Task: estimate the r2SCAN+rVV10 result for Mg on Mo's site in free-standing monolayer 2H-MoSe2 (remark: such values missed their lab check).
Answer: transition level above valence band (-1/-2) 1.79 eV, transition level below conduction band (-1/-2) -0.22 eV and transition level relative to the vacuum level (-1/-2) -3.79 eV

Q: What does harmonic transition-state theory on RPBE//rev-vdW-DF2 give for the reaction Ir(hfac)(CO)2* → Ir(CF3C(O)CC(CF3)O)(CO)2* + H* on Ir(211) precovered with 4.4 Al per nm² (1.82 nm² cell, hfac: hexafluoroacetylacetonate) (remark: it may split as it lands; the barrier may be too high, as the path starts above the reactants' lowest state; may be too fast, as any rise to the separated fragments isn't counted)?
A: The log10 of the forward rate constant in s⁻¹ (200 °C) is -10.3, the log10 of the forward rate constant in s⁻¹ (300 °C) is -6.4 and the log10 of the forward rate constant in s⁻¹ (400 °C) is -3.7.

Task: estimate the DD-RSH-CAM result for W incorporated on the Al sublattice in cubic Al3GaP4 (P-43m) (an ordered alloy) (remark: a charge may not be stable).
Answer: highest stable charge 2 e

Q: What does r2SCAN+rVV10 give for the reaction Li* + F* + 2 NMe3(g) → Li vacancy + LiF(NMe3)2(g) at a top Li atom (originally bonded to 5 F) on LiF(100) slab (1.18 nm² cell) (remark: not checked against measurements)?
A: The overall reaction energy per atom removed is 2.50 eV.

Q: What does HSE06 give for C on O's site next to Ga on Hf's site in HfZrO4 (Pc) (polar orthorhombic phase, Hf and Zr in alternate (001) planes, charge 0, spin 1/2, on the O site with 2 Hf and 1 Zr at a mean 2.11 Å, about C1 symmetry, nucleus: Zr with 7 O at 2.03 to 2.83 Å and 1 C at 2.31 Å, 2.31 Å from the atom with the most spin) (remark: this charge is never the stable one)?
A: The quadrupole coupling eQVzz/h of ⁹¹Zr is 23.5 MHz, the field-gradient asymmetry η is 0.23, the net spin on the atom (in its Voronoi cell) is -0.002 electrons, the net s spin on the atom (in its PAW sphere) is -0.002 electrons, the net d spin on the atom (in its PAW sphere) is -0.004 electrons and the net f spin on the atom (in its PAW sphere) is 0.001 electrons.

Q: What does transition-state theory on HSE06-D3(BJ)//r2SCAN+rVV10 with a ωB97M-V cluster correction give for the reaction O-P(NMe2)2* + H2O → O-P(NMe2)(OH)* + HNMe2 (co-reactant's ligand exchange; following O-H* + P(NMe2)3 → O-P(NMe2)2* + HNMe2; the grafted P is bonded to one O of the surface) on (101) surface of α-cristobalite SiO2 with 4.9 Q³ silanols per nm² (1.63 nm² cell) (remark: r2SCAN+rVV10 missed its lab check on barriers; a higher saddle may lie on the way; a lower path may exist)?
A: The log10 of the rate of crossing the barrier in s⁻¹ (from the gas at 1 Torr, per free site, 100 °C) is -12.1, the log10 of the rate of crossing the barrier in s⁻¹ (from the gas at 1 Torr, per free site, 200 °C) is -8.8, the log10 of the rate of crossing the barrier in s⁻¹ (from the gas at 1 Torr, per free site, 300 °C) is -6.7, the log10 of the rate of crossing the barrier in s⁻¹ (from the gas at 1 Torr, per free site, 400 °C) is -5.2, the log10 of the rate constant of crossing the barrier in s⁻¹ (from the adsorbed state, 100 °C) is -10.8 and the log10 of the rate constant of crossing the barrier in s⁻¹ (from the adsorbed state, 200 °C) is -5.6.

Task: estimate the r2SCAN-D4//ωB97X-D3(BJ) result for gas-phase electron-attachment dissociation of TiCl4(NC5H5) into [TiCl3(NC5H5)]⁻ + Cl (py: pyridine) (remark: not checked against measurements).
Answer: thermochemical threshold energy at 0 K 1.73 eV

Q: What does r2SCAN give for the F-H complex (off-center substitutional F at the Ru site, interstitial H) in hexagonal ruthenium (P63/mmc) (96-site supercell, 2.23 Å apart, sharing no host neighbours, F beside 3 Ru, H beside 5 Ru)?
A: The change in the relaxation volume on pairing is -0.5 Å³, the largest displacement of a host atom is 0.08 Å, the Bader charge of F is -0.68 e, the shortest F-Ru distance is 2.11 Å, the displacement of F off the lattice site is 0.76 Å and the Bader charge of H is -0.18 e.

Q: What does ωB97M-V/C-PCM//B3LYP-D4 give for the aqueous cleavage of the Si-Si bond of SiH(OSiH3)2-SiH3 (a cluster model of silicon's native oxide) by HF2⁻ with NH4⁺ (3 further explicit waters, etchant at 1 mol/L, its parts already together, an alternative to the lowest path found, associative path) (remark: this method missed its lab check)?
A: The Gibbs energy barrier at 25 °C (largest rise from the reactants or any minimum reached first) is 92.6 kJ/mol.

Task: estimate the rev-vdW-DF2 result for an ordered monolayer of the alcohol C4H10O (R-OH → RO* + H*, R = butyl, H* on a surface anion) on wurtzite ZnO, clean (10-10) surface (4.47 molecules per nm², 3 per cell) (remark: this kind of calculation missed its lab check; protons moved, so the layer isn't quite the equation's product).
Answer: monolayer thickness (from the uncoated surface's top atom to the molecules', not counting H) 5.1 Å

Q: What does PBE0-D3(BJ)/SMD//B3LYP-D4 give for the aqueous cleavage of the Si-O bond of Si(NH2)2(OH)-OSiH3 (a cluster model of silicon oxynitride) by H2PO4⁻ (3 further explicit waters, etchant at 1 mol/L, associative path) (remark: this method missed its lab check)?
A: The Gibbs energy of the reactant complex relative to the separated reactants (25 °C) is 1.4 kJ/mol, the Gibbs energy of the first transition state relative to the separated reactants (Si-O forms and H transfer, 25 °C) is 29.2 kJ/mol, the Gibbs energy of the intermediate relative to the separated reactants (adduct, 25 °C) is -29.1 kJ/mol, the Gibbs energy of the second transition state relative to the separated reactants (Si-O breaks and H transfer, 25 °C) is 31.2 kJ/mol and the Gibbs energy of the product complex relative to the separated reactants (25 °C) is 4.4 kJ/mol.

Q: What does scalar-relativistic Hartree-Fock give for an isolated Os⁰–Hg⁰ atom pair (lowest electronic state found, head-on collision, by centre-of-mass energy) (remark: not checked against measurements)?
A: The distance of closest approach (at 300 eV) is 1.029 Å, the distance of closest approach (at 1000 eV) is 0.785 Å and the distance of closest approach (at 3000 eV) is 0.592 Å.